Crystal, Functional, Remark, Computed electronic gap with band tails included [eV]
hydrogenated amorphous silicon carbonitride (SiCN:H) with 21% H, DD-PBE0 on r2SCAN+rVV10 cells, the glass is a bond-switching model, 4.50